Simulation summary

With r²SCAN+rVV10, we obtain for Tl (0001)/Sn-terminated SrSnO₃ (010) (orthorhombic perovskite type) a vertical distance across the interface of 2.24 Å.

Calculations on Na (110)/ZrSiO₄ (100) (zircon type) with r²SCAN+rVV10 yield a vertical distance across the interface of 1.61 Å.

With r²SCAN+rVV10, we obtain for Cu (111)/MgO (110) (rock salt type) a vertical distance across the interface of 2.20 Å.

With r²SCAN+rVV10, we obtain for Co(0001) on Al2SiO5(001) (andalusite structure) a vertical distance across the interface of 1.72 Å.

Calculations on W (110)/HfSiO₄ (101) (zircon type) with r²SCAN+rVV10 yield a vertical distance across the interface of 2.20 Å.

With r²SCAN+rVV10, we obtain for Li (110)/Hf-terminated SrHfO₃ (101) (orthorhombic perovskite type) a vertical distance across the interface of 1.77 Å.

Calculations on Al₃Sc (111)/LiNbO₃ (112̄0) (lithium niobate type) with r²SCAN+rVV10 yield a vertical distance across the interface of 1.98 Å.

With r²SCAN+rVV10, we obtain for Rh (111)/AlF₃ (101̄0) (rhombohedral trifluoride type) a vertical distance across the interface of 2.58 Å.

With r²SCAN+rVV10, we obtain for Cu (111)/TiO₂ (001) (anatase structure) a vertical distance across the interface of 1.49 Å.

Calculations on Au (111)/Si₃N₄ (0001) (β-silicon nitride structure) with r²SCAN+rVV10 yield a vertical distance across the interface of 2.09 Å.

Calculations on Pt (111)/ZnTiO₃ (0001) (ilmenite type) with r²SCAN+rVV10 yield a vertical distance across the interface of 2.17 Å.

Calculations on CuAu(101) on Sr-ended SrZrO3(010) (orthorhombic perovskite structure) with r²SCAN+rVV10 yield a vertical distance across the interface of 2.69 Å.

With r²SCAN+rVV10, we obtain for Bi(0001) on SiC(110) (zinc blende structure) a vertical distance across the interface of 1.73 Å.

With r²SCAN+rVV10, we obtain for CoAl (110)/BaO (110) (rock salt type) a vertical distance across the interface of 2.46 Å.

With r²SCAN+rVV10, we obtain for Ni (001)/HfO₂ (100) (polar orthorhombic hafnia structure) a vertical distance across the interface of 1.53 Å.

Calculations on NiAl (110)/GeO₂ (110) (rutile structure) with r²SCAN+rVV10 yield a vertical distance across the interface of 1.39 Å.